Calculated properties

Compound & Space group & Theory & Remark & Enthalpy of formation [eV per atom] & measured \\
\hline
AgCuSn$_{2}$ & No. 187 & PET-OMat-S (machine-learned potential) & - & 0.0 & - \\
MoAl2 & Fm-3m & r²SCAN & - & 0.4 & - \\
ordered Si$_{1.5}$Ge$_{0.5}$C & No. 8 & PET-MAD-S 1.6 (machine-learned potential) & - & 0.1 & - \\
HgPbSTe & No. 160 & LDA & - & -0.1 & - \\
GeC11 & P-6m2 & rev-vdW-DF2 & - & 0.9 & - \\
Cs$_{2}$Zn$_{3}$N$_{2}$Te & No. 191 & PBE & - & -0.1 & - \\
Nb$_{2}$TaCN$_{2}$ & No. 156 & PBEsol & - & -1.0 & - \\
Sr$_{2}$CoSe$_{3}$O$_{9}$ & No. 2 & PBE+U & - & -2.0 & - \\
SnGe$_{2}$Se$_{3}$ & No. 8 & PBEsol & - & -0.3 & - \\
In2B4N3P3 & Amm2 & PBE+D3(BJ) & - & 0.1 & - \\
hexagonal Co2Ge & P63/mmc & PBE & doubtful: it includes the strain energy of another functional's geometry & 0.0 & - \\
SnPbSi$_{2}$Ge$_{4}$ & No. 6 & LDA & doubtful: it includes the strain energy of another functional's geometry & 0.1 & - \\
ReNiP & No. 62 & PET-OMat-S (machine-learned potential) & - & -0.3 & - \\
Cd2SeTe & R-3m & PBE & - & -0.4 & - \\
tantalum pentoxide (Ta$_{2}$O$_{5}$) & No. 59 & MACE-MPA-0+D3(BJ) (machine-learned potential) & - & -3.0 & Ta2O5 (phase not stated): formation enthalpy = -2090 kJ/mol (298 K) \\
Cd3S2Se & P3m1 & PBE & - & -0.6 & - \\
ordered Ba$_{0.5}$Ca$_{0.5}$HfO$_{3}$ & No. 121 & PBEsol & doubtful & -3.5 & - \\
Ir$_{2}$NiSi$_{6}$ & No. 139 & r²SCAN & - & -0.5 & - \\
NiCu & No. 65 & PBE & doubtful: it includes the strain energy of another functional's geometry & 0.1 & - \\
BaSr$_{2}$Hf$_{3}$O$_{9}$ & No. 123 & PBE & doubtful: it includes the strain energy of another functional's geometry & -3.3 & - \\
ordered YSc$_{0.5}$In$_{0.5}$N$_{2}$ & No. 12 & LDA & doubtful: it includes the strain energy of another functional's geometry & -1.6 & - \\
ScBAs$_{2}$ & No. 38 & PBEsol & - & -0.2 & - \\
ordered FeS$_{0.5}$Se$_{0.5}$ & No. 99 & rev-vdW-DF2 & - & -0.5 & - \\
KLiBi2O6 & R3 & r²SCAN & doubtful: it includes the strain energy of another functional's geometry & -1.2 & - \\